Simulation summary

a regular As-As bond near the interface of Al2O3 on As-terminated In0.5Ga0.5As(001), 1.2 Å into the In0.5Ga0.5As from interface 2, the lower As-terminated (001) face of In0.5Ga0.5As against Al2O3
functional: TASK
remark: one site in one model; shallow levels aren't counted; a lower state of another sort isn't counted
stable charge from the valence band maximum to the conduction band minimum of In0.5Ga0.5As: 0.00 e

Rh(acac)(cod) adsorbed on Rh(111) precovered with 7.6 O per nm², 1.57 nm² cell, acac: acetylacetonate, cod: 1,5-cyclooctadiene
functional: RPBE//rev-vdW-DF2
remark: the same calculation in rev-vdW-DF2 missed its lab check on clean surfaces; the layer rearranges into a higher form than its reference, and a lower one may exist; the layer has a lower arrangement that the search missed; the search may have missed a lower arrangement of the layer
adsorption energy ΔE_ads (exothermic negative): 1.23 eV
adsorption energy penalty vs. the clean surface (positive = weaker binding): 0.72 eV

Be at an W site in a-W2C, average over sites
functional: PBEsol on r2SCAN geometries
remark: not checked against measurements; a learned potential made the glass; sites were chosen for an easy hop of the host's atom
jump barrier into an adjacent tungsten vacancy: 0.30 eV

hydroxylated α-Al2O3(0001), with 15.3 bridging OH per nm², reaction O-WF5* + H2O → O-WF4(OH)* + HF (co-reactant's ligand exchange; following O-H* + WF6 → O-WF5* + HF; the grafted W is bonded to one O of the surface), 1.37 nm² cell
functional: transition-state theory on r2SCAN+rVV10
remark: this method missed its lab check on barriers
log10(r/s⁻¹) per free site from the gas at 1 Torr and 100 °C: -1.9
log10(r/s⁻¹) per free site from the gas at 1 Torr and 200 °C: -1.3
log10(r/s⁻¹) per free site from the gas at 1 Torr and 300 °C: -1.0
log10(r/s⁻¹) per free site from the gas at 1 Torr and 400 °C: -0.7
decadic logarithm of the unimolecular rate constant (s⁻¹) for reaction of the adsorbed complex at 100 °C: -0.6
decadic logarithm of the unimolecular rate constant (s⁻¹) for reaction of the adsorbed complex at 200 °C: 1.8

BaF2 (barium difluoride) (Fm-3m), fluorite, sheared on the (001) plane in the [110] direction, all other stresses relaxed to zero
functional: r2SCAN meta-GGA
remark: past the first instability in r2SCAN
strain energy at 24.5% shear strain: 88.6 meV/atom
strain energy at 28% shear strain: 111.5 meV/atom
strain energy at 31.5% shear strain: 134.3 meV/atom

ZrB2 (P6/mmm), Ta migration by the interstitial mechanism
functional: RPBE on r2SCAN geometries
remark: not checked against measurements
Em in the (001) plane: 1.64 eV
upper bound on the 3D migration barrier: 2.30 eV

clean InAs (110), reaction PH2C(CH3)3(g) → PHC(CH3)3* + H* (dissociative adsorption; PHC(CH3)3 goes to the In atom and H to the As atom) at two bonded surface atoms (bare In and bare As), lateral cell area of 1.57 nm²
functional: transition-state theory on rev-vdW-DF2//r2SCAN+rVV10
remark: r2SCAN+rVV10 missed its lab check on barriers
log k (base 10, s⁻¹) referenced to the adsorbed state, T = 400 °C: 2.9
log k (base 10, s⁻¹) referenced to the adsorbed state, T = 550 °C: 4.7
log k (base 10, s⁻¹) referenced to the adsorbed state, T = 700 °C: 6.0

beta-gallia (C2/m), vacancy–S complex (Vac_Ga–S_O), 4 O around the Ga site (mean 1.84 Å) and 3 Ga around the O site (mean 1.91 Å), M = 1 μ_B for charge -2, 0 μ_B for charge -3
functional: DD-r2SCAN
remark: one charge is never the lowest (negative U); the host also self-traps holes; such values missed their lab check
vertical transition energy for radiative hole capture, initial charge state -3: 2.67 eV
optical ionization energy (vertical) for hole detrapping from charge -2: 4.74 eV

clean Ir(111), W atom (bonded to O and 4 Cl, and to 2 Ir of the surface) of intact adsorbed WOCl4, adsorbed at a surface density of 0.98 × 10¹⁴ per cm²
functional: r2SCAN ΔSCF on r2SCAN+rVV10 geometries
remark: not checked against measurements; partly dissociated, with a bond stretched by over 18%; at best metastable, as a reacted form is lower; less sure for a transition metal in a compound
work-function-corrected W 4f7/2 binding-energy shift (φ of the adsorbate-free surface added) relative to W coordinated by O and 4 Cl in the free WOCl4 molecule: -4.31 eV
initial-state part of the W 4f7/2 shift (relative to W bonded to O and 4 Cl in gaseous WOCl4, after adding the adsorbate-free surface's work function): -1.00 eV
final-state (screening) part of the W 4f7/2 shift (relative to W bonded to O and 4 Cl in gaseous WOCl4, after adding the adsorbate-free surface's work function): -3.31 eV

boron phosphide stacked AbA Ba on MoSSe whose S, Mo and Se planes run from the bottom up, stacking listed bottom to top, anions in uppercase, layers strained to a common in-plane lattice constant
functional: HSE06-D3(BJ) on r2SCAN+rVV10 geometries
remark: not checked against measurements
potential step ΔV (upper minus lower vacuum): 859.6 mV

a-InGaZnO (In:Ga:Zn = 1:2:1), O atom (bonded to 1 In, 1 Ga and 1 Zn at 1.81 to 2.25 Å), defect-free, melt-quenched sample 7
functional: r2SCAN with semicore states
remark: such values missed their lab check; a learned potential made the glass
C_Q (e²qQ/h) of ¹⁷O: 5.79 MHz

clean Pt(111), surface Pt atom (bonded to H and 9 Pt; level with the adsorbate-free surface's top heavy atom; one of 4 alike) beside the adsorbed product of the step H2 → H* + H* (H2 dissociates at a bond to H), adsorbed at a surface density of 0.94 × 10¹⁴ per cm²
functional: PBEsol ΔSCF on r2SCAN+rVV10 geometries
remark: the program warned about the relaxation's electronic state; the product may have lower forms
BE(Pt 4f7/2) relative to the Fermi edge with single-line experimental calibration: 70.82 eV
Pt 4f7/2 core-level shift with respect to the substrate line: -0.24 eV